DFT results

Calculations on the AlY2 (010) surface (Pnma) (film thickness 5.1 Å) with BEEF-vdW yield a surface energy of 1.11 J/m2.

With HISS+SOC, we obtain for the (11-20) surface of SrIn2SnO6 (R-3) (11.1 Å film) (remark: doubtful: it includes the strain energy of another functional's geometry) a surface energy of 1.15 J/m2.

With MACE-MPA-0 (machine-learned potential), we obtain for the CoY2Zn (110) surface (P4/mmm) (film thickness 7.2 Å) a surface energy of 1.04 J/m2.

With MACE-MPA-0 (machine-learned potential), we obtain for the Al2CaZn4 (101) surface (I4/mmm) (film thickness 8.2 Å) a surface energy of 0.74 J/m2.

With HSE06 hybrid DFT, we obtain for the KSbZn (11-20) surface (P-6m2) (film thickness 11.2 Å) a surface energy of 0.43 J/m2.

Calculations on the Al3CoCu2 (11-20) surface (P3m1) (film thickness 5.4 Å) with HSE06 hybrid DFT (remark: doubtful: it includes the strain energy of another functional's geometry) yield a surface energy of 1.27 J/m2.

With r2SCAN meta-GGA, we obtain for the (11-20) surface of Rb2NaRhCl6 (P-3m1) (10.4 Å film) a surface energy of 0.19 J/m2.

Calculations on the MgPdPtZr (110) surface (F-43m) (film thickness 9.2 Å) with DFT (PBEsol) yield a surface energy of 1.48 J/m2.